Simulation summary

compound & symmetry & system & method & remark & result \\
\hline
H interstitial in 2:1:2 (In:Ga:Zn) amorphous In-Ga-Zn oxide & - & 161-atom model no. 7, E$_{F}$ = E$_{CBM}$, chemical potential from ½H$_{2}$ & DD-PBE0 & a learned potential made the glass; not checked against measurements & formation energy E^f[X^q] of the lowest-energy site, q = +1 -1.03 eV; minimum formation energy across sites in the -1 charge state, excluding non-hydride configurations at -1 0.42 eV \\
the asymmetric 51.7° grain boundary (6 -8 5)/(2 0 -1) (Σ25) in fluorite NiSi2 & - & - & PBEsol + Landauer transport & the same calculation in r2SCAN missed its lab check on pure metals' clean boundaries & resistance–area product (RA) 2.59 fΩ m²; mean electron reflectivity seen from the (6 $\bar{8}$ 5) grain 61.5 %; mean electron reflectivity seen from the (2 0 $\bar{1}$) grain 59.2 %; G/A (Landauer) 0.2331 ×10¹⁵ S/m² \\
WO$_{2}$Br$_{2}$(ads) → WOBr$_{2}$(ads) + O(ads) on the W(110) surface & - & - & harmonic transition-state theory on rev-vdW-DF2 & this method missed its lab check on barriers; a bond is so stretched that an adsorbate may be little more than its pieces; the barrier may be far too high, as the path may not begin at the reactant's lowest pose; no saddle, as the path falls straight to the products; further bonds break past the saddle & 200 °C forward rate constant, log10(k/s⁻¹) 7.1; 300 °C forward rate constant, log10(k/s⁻¹) 8.0; 400 °C forward rate constant, log10(k/s⁻¹) 8.7 \\
amorphous indium gallium zinc oxide with an atomic ratio of In:Ga:Zn = 4:1:1 & - & O atom (bonded to 3 In and 1 Zn; 2.65 Å from the defect) at interstitial H (charge -1; as H on metal; nearest metals In at 1.8 Å, Zn at 2.1 Å, In at 2.6 Å, Zn at 2.8 Å and In at 3.0 Å) & LAK on r2SCAN geometries & such values missed their lab check; a learned potential made the glass; usually not the lowest form at this charge & electric quadrupole coupling constant C_Q of the O-17 nucleus 1.91 MHz \\
ZnO & P63mc & In on Zn's site at the I1 stacking fault on (0001), charge +1 & HSE06 on r2SCAN geometries & not checked against measurements & dopant segregation energy at the site closest to the fault plane, taken from the side of the polar fault with the lower dopant energy, negative values meaning segregation is favored 0.009 eV; minimum segregation energy over sites near the planar fault, for the side of the polar fault on which the defect has the lower energy, negative if bound to the fault -0.006 eV \\
GaN (wurtzite), Sc content 16.7% of cation sites & - & film orientation (0001), biaxial strain +1%, one Ga$_{40}$Sc$_{8}$N$_{48}$ SQS, switching path: uniform, via layered hexagonal & r2SCAN+rVV10 & - & ½ΔP on switching, c-axis component 121.8 μC/cm²; mean displacement of the anion sublattice relative to the cation sublattice 1.198 Å; anion effective charge Z$_{eff}$ averaged over its displacement -3.03 e \\
gas-phase reaction In(Me-amd) + H2O → In(OH) + HMe-amd & - & Me-amd: N,N'-dimethylacetamidinato & ωB97M-V//PBE0-D3(BJ) & not checked against measurements & ΔH_298K for the reaction 14.1 kJ/mol; reaction free energy at 298 K and 1 bar 10 kJ/mol; reaction free energy at 500 K and 1 bar 6 kJ/mol; reaction free energy at 700 K and 1 bar 2 kJ/mol \\
Ti–O bond cleavage by H$_{3}$PO$_{4}$ in the titanium silicate cluster model Ti(OH)$_{3}$-OSi(OH)$_{3}$ in aqueous solution & - & plus 3 explicit H2O, etchant conc. 1 M, route beginning with attachment of the incoming group to the metal & PBE0-D3(BJ)/SMD//B3LYP-D4 & this method missed its lab check; the change with temperature is unreliable; the metal has fewer neighbors than in many solids, so may react far more easily than its film; the metal may hold too few waters; ωB97M-V's barriers on metals are below measured ones; forms with a further bridge, which can be much lower, were left out & log10 of the Eyring rate constant per bond (s⁻¹) at 80 °C and 1 M etchant 6.3; log10 of the Eyring rate constant per bond (s⁻¹) at 160 °C and 1 M etchant 7.5 \\
Mo(110) clean surface & - & reaction Et* → CH2=CH2* + H* (ligand's decomposition on a metal; following C2H6 → Et* + H), surface cell area 1.12 nm² & r2SCAN+rVV10 & - & activation energy barrier (E$_{a}$) 0.32 eV; E$_{a}$,rev 0.37 eV \\
diamond cubic Si & Fd-3m & C on Si's site next to Zn on Si's site, net spin 1 μB at charge -1 and 0 μB at charge -2 & HSE06 & the carrier changes its orbital on the way; such barriers missed their lab check, and real ones can be far lower & classical activation energy for electron capture at charge -1, from the CC diagram 0.12 eV; Marcus-theory energy barrier to electron capture, initial charge -1 0.15 eV; Marcus-theory energy barrier to hole capture, initial charge -2 0.40 eV \\
Rh(111) with a quarter monolayer of I & - & - & r2SCAN+rVV10 & the slab's magnetism may be an artefact; the added element's arrangement is assumed & E$_{vac}$ − E$_{F}$ 4.40 eV \\
diffusion of the Si self-interstitial in bulk CoSi2 & - & - & RPBE & the same calculation in r2SCAN missed its lab check; the defect's lowest form includes an antisite, and might come apart & barrier to migration 2.61 eV \\
α-cristobalite SiO2(101) with 4.9 single silanols per nm² & - & Al atom (in AlCl3; bonded to 3 Cl, and to O of the surface; one of 2 alike) of reacted Al2Cl6 (split into 2 × AlCl3 (on O)), coverage 0.61 per nm² & HSE06 ΔSCF on r2SCAN+rVV10 geometries & not checked against measurements; other products may be lower & Al 2p3/2 CLS relative to Al coordinated to 4 Cl in an isolated Al$_{2}$Cl$_{6}$ molecule -1.85 eV \\
rock salt MgO & - & nitrogen replacing oxygen (N$_{O}$), lowest-energy structure taken separately for each charge & HSE06 & the supercell may bias an open shell's anisotropy; not checked against measurements & strain derivative of the formation energy in charge state 0 under tensile biaxial strain in the (001) plane -44 meV/%; strain derivative of the defect formation energy for uniaxial stress along [110] (tensile strain positive), charge state 0, minimum over defect orientations -42 meV/%; strain derivative of the defect formation energy for uniaxial stress along [110] (tensile strain positive), charge state 0, maximum over defect orientations 0 meV/% \\
atomic Cl adsorbed on hydroxylated monoclinic HfO2(-111), with 2.3 terminal OH, 2.3 bridging OH and 2.3 H2O per nm² & - & coverage 0.76 per nm² & rev-vdW-DF2//r2SCAN+rVV10 & not checked against measurements & E$_{ad}$ (negative values indicate attraction to the surface) -1.32 eV; binding energy relative to ½ Cl$_{2}$ (negative = more stable than ½ Cl$_{2}$) 0.09 eV \\
a-Si$_{2}$N$_{2}$O with coverages of 1.7 nm⁻² for NH$_{2}$, 3.4 nm⁻² for OH and 3.4 nm⁻² for NH & - & etch step (*O)SiF3 + HF(g) → *OH + SiF4(g) (HF breaking the last Si-O back bond; once the site has reacted with 2 HF; the site also has a dative bond to *NH2), at the Si that starts bonded to F at 1.64, F at 1.64, F at 1.67, N at 1.75 and O at 1.77 Å, whose 1.77 Å bond breaks, 1.18 nm² cell & rev-vdW-DF2//r2SCAN+rVV10 & r2SCAN+rVV10 missed its lab check on barriers; a higher saddle may lie on the way; its edge-sharing tetrahedra may be unusually reactive; one patch of a glass that a learned potential made; one site of one small amorphous model; the reference surface relaxed to a lower form; the saddle covers only a later part of the step; the surface is metastable, as it has a lower form & reaction barrier measured from the adsorbed initial state 1.73 eV; relative TS energy (separated reactants = 0) 1.05 eV \\
gaseous SiH & - & name: silylidyne radical & ωB97M-V//ωB97X-D3(BJ) & - & Si 3p contribution to the hole orbital after ionisation without geometry relaxation 98 %; r$_{rms}$ of the orbital vacated on vertical ionisation 1.6 Å \\
gas-phase ion-pair formation e⁻ + SnCpCl3 → SnCpCl2⁺ + Cl⁻ + e⁻ & - & - & r2SCAN-D4//ωB97X-D3(BJ) & not checked against measurements & thermochemical threshold at 0 K 7.35 eV \\
the gas-phase dissociation SiClI2 → SiClI + I & - & - & CCSD(T)//ωB97X-D3(BJ) & not checked against measurements & bond dissociation energy at 0 K 1.39 eV \\
As–Ba pair (neutral atoms, isolated) & - & zero of energy at infinitely separated atoms, lowest electronic state obtained & scalar-relativistic r2SCAN & not checked against measurements & interatomic potential at 1.3 Å 68.08 eV; interatomic potential at 1.4 Å 46.01 eV; interatomic potential at 1.5 Å 30.76 eV; interatomic potential at 1.6 Å 20.32 eV; interatomic potential at 1.8 Å 8.135 eV; interatomic potential at 2 Å 2.170 eV \\
H interstitial in 2:2:1 (In:Ga:Zn) amorphous In-Ga-Zn oxide & - & mean over 3 sites with 3 In around the hydroxyl's O & HSE06 & a learned potential made the glass; not checked against measurements & lowest single-hop barrier, charge +1, proton hopping to another O 0.75 eV \\
aqueous oxidation of the Si-H bond of Si-H on the dimer of a nine-atom cage cut from Si(100) and capped with H (a cluster model of silicon) by peracetic acid & - & extra explicit H2O: 3, etchant: 1 mol/L, mechanism: one-step oxidation & PBE0-D3(BJ)/SMD//B3LYP-D4 & this method missed its lab check; B3LYP-D4 and ωB97M-V disagree, so the saddle may be misplaced & Gibbs free energy of activation ΔG‡ at 25 °C for the greatest climb from the reactants or any previously reached minimum 107.1 kJ/mol; log10 of the Eyring rate constant per bond (s⁻¹) at 25 °C and 1 M etchant -6.0 \\
one Au atom on free-standing monolayer 1H-MoSe2 with one Se vacancy in the upper face & - & - & RPBE on r2SCAN+rVV10 geometries & not checked against measurements & crossing barrier from the upper face to the lower face, with the landed adatom as initial state 5.01 eV; activation energy for passing through the sheet from below, starting from the landing site 3.30 eV \\
tin-doped 4H-SiC (P6_3mc) containing 3.0×10²¹ cm⁻³ of substitutional Sn_Si (6.25% of that sublattice) & - & neutral dopant in a periodic supercell, hexagonal site with 4 C neighbors, undoped r2SCAN lattice parameters, 3m site symmetry, without SOC & LAK on r2SCAN geometries & not checked against measurements; another form is close in energy, and other methods may prefer it & shift caused by doping in the lowest of the levels split from the top of the valence band -0.422 eV; spectral weight of the lowest sublevel of the split valence band edge 23 %; energy shift upon doping of the second-lowest component of the split valence band maximum 0.176 eV; spectral weight (SW) of the second lowest of the levels split from the top of the valence band 71 % \\
substitutional C at the W site 3.1 Å below the Si-terminated (112) surface of tetragonal WSi$_{2}$ & - & C displaced from the lattice site after relaxation & RPBE on rescaled rev-vdW-DF2 geometries & the same calculation in rev-vdW-DF2 missed its lab check on pure metals; a host atom moved far off its site; metastable, as a structure with a displaced host atom lies lower & substitution energy E$_{subst}$ with CH$_{4}$ gas minus 2 H$_{2}$ as the C source and solid W as the W sink 5.71 eV \\
the aqueous cleavage of the Si-O bond of Si(OSiH3)F2-OSiH3 (a cluster model of SiO2) by HF with H3O⁺ & - & 3 further explicit waters, etchant at 1 mol/L, its parts already together, associative path & ωB97M-V/C-PCM//B3LYP-D4 & this method missed its lab check; the change with temperature is unreliable & log₁₀(k$_{TST}$/s⁻¹) per bond (80 °C, [preassociated etchant] = 1 M) 0.8 \\
transition state of the gas-phase abstraction reaction between SiF$_{4}$ and CH$_{3}$ to give SiF$_{3}$ and CH$_{3}$F & - & doublet PES & ωB97X-D3(BJ) & - & absolute value of the imaginary frequency 974 cm^-1; Si···C separation in the additional bonding contact between the reactants 3.25 Å; Mayer bond order of the additional Si–C bond between the two reactants 0.31; Σq_Hirshfeld (atoms of reactant 1) -0.22 e; integrated spin density on the atoms of reactant 1 0.66 \\
initially bare rutile TiO2(110), after adsorbing 2.6 HF per nm² & - & removal of one surface atom as H2O(g), 1.15 nm² cell & rev-vdW-DF2//r2SCAN+rVV10 & not checked against measurements; a rebuilt layer, which a real surface needn't reach; an upper bound; sensitive to the slab's thickness & removal energy of the most easily removed site found, with surface species providing any ligands 1.08 eV \\
one Zr atom on free-standing pristine monolayer 1H-MoS2 & - & - & rev-vdW-DF2 on r2SCAN+rVV10 geometries & the same calculation in r2SCAN+rVV10 missed its lab check; a lower state that displaces an atom of the sheet isn't counted & adsorption energy at the most stable site, relative to the isolated atom (positive = bound) 3.40 eV \\
a free-standing (011) film of 8 cation layers cut from polar orthorhombic (Pca21) Hf0.5Zr0.5O2 & - & polar axis c, Hf and Zr in alternate planes, with 2 H2O taken up on each face and 1 × (H⁺ taken off on the positive face and H⁺ added on the negative face) per 37 Å² cell & one-shot HSE06 on r2SCAN+rVV10 orbitals and geometries & not checked against measurements; rough, as the bare film leaves this phase & H$_{2}$O uptake energy per cell with respect to the clean slab (negative values favor uptake) -4.553 eV \\
Si$_{2}$Ti & No. 70 & random distribution of interstitial oxygen, defect-to-lattice-site ratio 2.9:100 & LDA on PBEsol geometries & the interstitials may not be on their most stable site & DOS at E$_{F}$ 0.35 states/(eV atom) \\
free-standing ($\bar{1}$11) slab of monoclinic (P21/c) HfO$_{2}$ with 6 cation layers & - & bare, doped with 1 Y for Hf and 1 interstitial H per 44 Å² cell, dopants in the outermost cation layer & PBEsol on r2SCAN+rVV10 geometries & not checked against measurements & solution energy (taking up bixbyite Y2O3 and H2O and giving off monoclinic HfO2) -1.605 eV per Y; Δ(E$_{vac}$,near − E$_{vac}$,far) on doping (faces near to and far from the dopants) -0.97 eV \\